First-principles data

## the reaction NH2* + O* → NH* + OH* on Mo(321)
harmonic transition-state theory on optB88-vdW//rev-vdW-DF2 results
remark: the same calculation in rev-vdW-DF2 missed its lab check on barriers
log10 of the forward rate constant in s⁻¹ (200 °C, per site at unit coverages): 2.2
log10 of the forward rate constant in s⁻¹ (300 °C, per site at unit coverages): 4.0
log10 of the forward rate constant in s⁻¹ (400 °C, per site at unit coverages): 5.3
log10 of the backward rate constant in s⁻¹ (300 °C, per site at unit coverages): 7.0

## CHC(O)O* → CC(O)O* + H* on Ru(101̄5)
harmonic transition-state theory on rev-vdW-DF2 results
remark: this method missed its lab check on barriers
log10 of the forward rate constant in s⁻¹ (200 °C): 11.5
log10 of the forward rate constant in s⁻¹ (300 °C): 11.8
log10 of the forward rate constant in s⁻¹ (400 °C): 12.1
log10 of the backward rate constant in s⁻¹ (300 °C, per site at unit coverages): 5.2